DFT results

Within optPBE-vdW, a neutral missing mercury atom (v_Hg) (next to 4 Te) in monoclinic ordered HgS0.2Se0.2Te0.6 in Cm (30-atom cell, μ_i = μ_i(pure element)) is found to have a ΔE_f of 1.03 eV.
A neutral missing lithium atom (v_Li) (site 2 of 3) in rhombohedral Li5Tl2 in R-3m (Li-rich case, periodic cell with 28 atoms) was studied in r2SCAN+D3(BJ) (remark: doubtful: it includes the strain energy of another functional's geometry), where its ΔE_f equals 1.10 eV.
A neutral hydrogen interstitial (H_i) in tetragonal Nb5Pd2 in I4/mmm (Nb-rich case, periodic cell with 35 atoms) was studied in PET-MAD-S 1.6 (machine-learned potential), where its ΔE_f equals -0.49 eV.
A neutral O vacancy in HfGeO4 in P4/nbm (48-atom cell, from the pure elements) was studied in HSE06 (remark: doubtful: it includes the strain energy of another functional's geometry), where its ΔE_f equals 4.33 eV.
Within PBEsol, neutral cobalt on the gallium site (Co_Ga) (site 3 of 3) in rhombohedral Co2Fe3Ga3 in R3m (48-atom cell, μ_i = μ_i(pure element)) (remark: doubtful) is found to have a ΔE_f of 0.89 eV.
A neutral missing gold atom (v_Au) (site 3 of 3) in rhombohedral Au4Ba3 in R-3 (Au-rich case, periodic cell with 28 atoms) was studied in r2SCAN+D3(BJ)-ATM+SOC (remark: doubtful: it includes the strain energy of another functional's geometry), where its ΔE_f equals 1.04 eV.
A neutral missing lead atom (v_Pb) (site 1 of 2) in rhombohedral NaO6Pb2Sc in R3 (30-atom cell, μ_i = μ_i(pure element)) was studied in r2SCAN, where its ΔE_f equals 8.42 eV.
A neutral missing tellurium atom (v_Te) (site 1 of 2) in rhombohedral HTaTe2 in R3m (28-atom cell, μ_i = μ_i(pure element)) was studied in r2SCAN+rVV10 (remark: doubtful: it includes the strain energy of another functional's geometry), where its ΔE_f equals 2.20 eV.
Within r2SCAN+SOC, a neutral missing gallium atom (v_Ga) (5-fold site) in tetragonal AuBa2Ga3Ge4 in P-4m2 (30-atom cell, μ_i = μ_i(pure element)) (remark: doubtful: it includes the strain energy of another functional's geometry) is found to have a ΔE_f of 1.12 eV.
A neutral missing silver atom (v_Ag) in tetragonal AgAl2Ti in I-4m2 (36-atom cell, μ_i = μ_i(pure element)) was studied in r2SCAN+SOC, where its ΔE_f equals 1.54 eV.
Within r2SCAN, neutral aluminum on the iron site (Al_Fe) in trigonal AlFeH6Na in P312 (72-atom cell, μ_i = μ_i(pure element)) is found to have a ΔE_f of 1.11 eV.
A neutral Zr-on-Hf antisite in Ca2HfZrSb4 in P2/m (32-atom cell, from the pure elements) was studied in PBEsol, where its ΔE_f equals -0.32 eV.
Within r2SCAN, a neutral Al vacancy in Ti4AlSnC2 in P-6m2 (32-atom cell, from the pure elements) is found to have a ΔE_f of 3.01 eV.
A neutral P vacancy (site 1 of 3) in In8P3As5 in R3m (48-atom cell, from the pure elements) was studied in HSE06 (remark: doubtful: it includes the strain energy of another functional's geometry), where its ΔE_f equals 2.97 eV.
Within SevenNet-0 (machine-learned potential), a neutral missing barium atom (v_Ba) (3-fold site) in triclinic AsBa2HgSb in P-1 (30-atom cell, μ_i = μ_i(pure element)) is found to have a ΔE_f of 3.38 eV.
A neutral missing bromine atom (v_Br) in trigonal BiBr6CsSr in P312 (27-atom cell, μ_i = μ_i(pure element)) was studied in r2SCAN, where its ΔE_f equals 2.81 eV.
Within PBEsol, a neutral Ag vacancy (8-fold site) in FeAg3F7 in Cmmm (33-atom cell, from the pure elements) (remark: not the ground state) is found to have a ΔE_f of 0.21 eV.
A neutral missing oxygen atom (v_O) (site 3 of 3) in orthorhombic BiLaO6Ru2 in Imm2 (30-atom cell, μ_i = μ_i(pure element)) was studied in SevenNet-0 (machine-learned potential), where its ΔE_f equals 3.83 eV.
Within r2SCAN, neutral molybdenum on the tantalum site (Mo_Ta) (site 2 of 2) in rhombohedral Mo3Ta4 in R-3m (Mo-rich case, periodic cell with 28 atoms) is found to have a ΔE_f of -0.10 eV.
Within r2SCAN+SOC, neutral gallium on the rhodium site (Ga_Rh) in tetragonal GaRh2V in P4/mmm (32-atom cell, μ_i = μ_i(pure element)) is found to have a ΔE_f of 1.10 eV.
Neutral tin on the palladium site (Sn_Pd) (site 1 of 4) in tetragonal AuPd9Sn2 in P4/mmm (24-atom cell, μ_i = μ_i(pure element)) was studied in PBEsol, where its ΔE_f equals -1.70 eV.
Within r2SCAN+rVV10, a neutral Co-on-Ga antisite in Ti2Co2Ni2GaAl in P-4m2 (32-atom cell, from the pure elements) (remark: doubtful: it includes the strain energy of another functional's geometry) is found to have a ΔE_f of 1.63 eV.
A neutral missing iron atom (v_Fe) (next to 4 Fe, 7 Ni and 1 Pt) in orthorhombic Fe6Ni5Pt in Cmmm (36-atom cell, μ_i = μ_i(pure element)) was studied in r2SCAN+rVV10 (remark: doubtful: it includes the strain energy of another functional's geometry), where its ΔE_f equals 2.01 eV.
A neutral missing calcium atom (v_Ca) (8-fold site) in tetragonal Br2Ca3Cu2O4 in I4/mmm (33-atom cell, μ_i = μ_i(pure element)) was studied in HSE06+D3(BJ) (remark: doubtful: it includes the strain energy of another functional's geometry), where its ΔE_f equals 7.71 eV.
Neutral nickel on the zinc site (Ni_Zn) in tetragonal Ni9Ti2Zn in P4/mmm (48-atom cell, μ_i = μ_i(pure element)) was studied in r2SCAN (remark: doubtful: it includes the strain energy of another functional's geometry), where its ΔE_f equals 0.50 eV.
A neutral Sb vacancy in GaSb in R-3m (28-atom cell, Ga-rich) was studied in optPBE-vdW, where its ΔE_f equals 1.73 eV.
Within r2SCAN, neutral calcium on the tin site (Ca_Sn) in cubic Ca3Ni4Sn4 in I-43m (33-atom cell, μ_i = μ_i(pure element)) is found to have a ΔE_f of 1.48 eV.
A neutral missing silicon atom (v_Si) (site 1 of 7) in monoclinic Ge3Si7Sn2 in Pm (24-atom cell, μ_i = μ_i(pure element)) was studied in HSE06 (remark: doubtful: it includes the strain energy of another functional's geometry), where its ΔE_f equals 2.55 eV.
Within HSE06, a neutral hydrogen interstitial (H_i) in rhombohedral C3NSc8 in R-3m (48-atom cell, μ_i = μ_i(pure element)) (remark: doubtful: it includes the strain energy of another functional's geometry) is found to have a ΔE_f of -0.86 eV.
A neutral Sb vacancy in Sc3Zr3MnSb2 in P-62m (27-atom cell, from the pure elements) was studied in r2SCAN+rVV10 (remark: doubtful: it includes the strain energy of another functional's geometry), where its ΔE_f equals 4.00 eV.
A neutral missing strontium atom (v_Sr) (8-fold site) in monoclinic Ge2NiSr2 in C2/m (30-atom cell, μ_i = μ_i(pure element)) was studied in HSE06 (remark: doubtful: it includes the strain energy of another functional's geometry), where its ΔE_f equals 2.39 eV.
Within r2SCAN, a neutral missing gold atom (v_Au) (site 4 of 5) in triclinic Au5GaSn4 in P1 (30-atom cell, μ_i = μ_i(pure element)) is found to have a ΔE_f of 0.53 eV.